Calculated properties

Q: What does B3LYP-D4/C-PCM with 12 explicit outer waters give for the dication [TiO(C2H4O2)(H2O)4]²⁺ in water (octahedral, singlet, ligand bound by 1 carboxyl O, protonated at carboxyl O; ligand, in any protonation state: acetate)?
A: The mean bond length from Ti to the ligand's carboxyl O is 2.536 Å, the mean bond length from Ti to oxo is 1.640 Å, the mean bond length from Ti to water is 2.045 Å, the number of hydrogen bonds donated to the outer waters is 8 and the number of hydrogen bonds accepted from the outer waters is 3.

Q: What does B3LYP-D4/C-PCM with 12 explicit outer waters give for [Ti(C2O4)2(OH)2]²⁻(aq) (octahedral, singlet, ligand bound by 4 carboxyl O; ligand, in any protonation state: oxalate)?
A: The mean bond length from Ti to the ligand's carboxyl O is 2.068 Å, the mean bond length from Ti to hydroxide is 1.814 Å, the number of hydrogen bonds donated to the outer waters is 2 and the number of hydrogen bonds accepted from the outer waters is 9.

Q: What does B3LYP-D4/C-PCM with 12 explicit outer waters give for aqueous [Ti(C2H4NO2)(OH)3(H2O)] (octahedral, singlet, ligand bound by 1 amine N and 1 carboxyl O; ligand, in any protonation state: glycinate)?
A: The mean bond length from Ti to the ligand's carboxyl O is 2.061 Å, the mean bond length from Ti to the ligand's amine N is 2.261 Å, the mean bond length from Ti to hydroxide is 1.839 Å, the mean bond length from Ti to water is 2.284 Å, the number of hydrogen bonds donated to the outer waters is 6 and the number of hydrogen bonds accepted from the outer waters is 5.

Task: estimate the B3LYP-D4/C-PCM with 12 explicit outer waters result for aqueous [Ti(C2H3O3)(OH)3(H2O)] (octahedral, singlet, ligand bound by 1 alcohol OH and 1 carboxyl O, protonated at coordinated alcohol O; ligand, in any protonation state: glycolate).
Answer: mean bond length from Ti to the ligand's carboxyl O 2.041 Å, mean bond length from Ti to the ligand's alcohol OH 2.273 Å, mean bond length from Ti to hydroxide 1.837 Å, mean bond length from Ti to water 2.188 Å, number of hydrogen bonds donated to the outer waters 6 and number of hydrogen bonds accepted from the outer waters 5

Task: estimate the B3LYP-D4/C-PCM with 12 explicit outer waters result for aqueous [TiO(C2H5NO2)(H2O)4]²⁺ (octahedral, singlet, ligand bound by 1 carboxyl O, protonated at amine N; ligand, in any protonation state: glycinate).
Answer: mean bond length from Ti to the ligand's carboxyl O 1.969 Å, mean bond length from Ti to oxo 1.637 Å, mean bond length from Ti to water 2.192 Å, number of hydrogen bonds donated to the outer waters 9 and number of hydrogen bonds accepted from the outer waters 3

Q: What does B3LYP-D4/C-PCM with 12 explicit outer waters give for the neutral complex [Ti(C3H6NO2)(OH)3(H2O)] in water (octahedral, singlet, ligand bound by 1 amine N and 1 carboxyl O; ligand, in any protonation state: β-alaninate)?
A: The mean bond length from Ti to the ligand's carboxyl O is 2.003 Å, the mean bond length from Ti to the ligand's amine N is 2.261 Å, the mean bond length from Ti to hydroxide is 1.860 Å, the mean bond length from Ti to water is 2.196 Å, the number of hydrogen bonds donated to the outer waters is 6 and the number of hydrogen bonds accepted from the outer waters is 6.